DFT results

crystal & space group & system & theory & remark & result \\
\hline
zirconia & P4$_2$/nmc, no. 137 & Zn interstitial (Zn$_\text{i}$) & DD-RSH-CAM & - & nearest-neighbor Zn-O distance (charge state +2) 1.97 Å; nearest-neighbor Zn-O distance (charge state 0) 1.97 Å \\
B-niobium pentoxide & - & Zn interstitial (Zn$_\text{i}$) & r2SCAN & this charge state isn't settled & nearest-neighbor Zn-O distance (charge state +1) 1.93 Å \\
β-gallium oxide & - & Zn interstitial (Zn$_\text{i}$) & HSE06 & - & nearest-neighbor Zn-O distance (charge state +2) 1.82 Å \\
tungsten trioxide & P2$_1$/c, no. 14 & Zn interstitial (Zn$_\text{i}$) & r2SCAN & - & nearest-neighbor Zn-O distance (charge state +2) 2.05 Å \\
PZT 50/50 & R3m, no. 160 & Zn atom occupying a Zr lattice site (Zn$_\text{Zr}$) & DD-RSH-CAM & - & nearest-neighbor Zn-O distance (charge state 0) 1.99 Å; off-center distance of the Zn dopant, charge state 0 0.22 Å; nearest-neighbor Zn-O distance (charge state -2) 1.99 Å; off-center distance of the Zn dopant, charge state -2 0.19 Å \\
bromellite (beryllium oxide) & - & Zn interstitial (Zn$_\text{i}$) & DD-RSH-CAM & - & nearest-neighbor Zn-O distance (charge state +2) 1.81 Å; nearest-neighbor Zn-O distance (charge state -2) 1.89 Å; nearest-neighbor Zn-O distance (charge state -3) 1.92 Å; nearest-neighbor Zn-O distance (charge state -4) 1.93 Å \\